DFT results

According to PET-OMat-S (machine-learned potential), Sc4IrZn3 in P4/mmm has a second-order elastic constant C44 of 60.79 GPa, a Hill-averaged Poisson ratio of 0.292, a polycrystalline longitudinal sound velocity of 4.735 km/s, a v_t (polycrystal) of 2.565 km/s and an elastic Debye temperature θ_D of 324.0 K. At the PET-MAD-S 1.6 (machine-learned potential) level, Mo2H in I41/amd shows a second-order elastic constant C44 of 51.63 GPa, a Hill-averaged Poisson ratio of 0.357, a polycrystalline longitudinal sound velocity of 5.536 km/s, a v_t (polycrystal) of 2.609 km/s and an elastic Debye temperature θ_D of 390.7 K.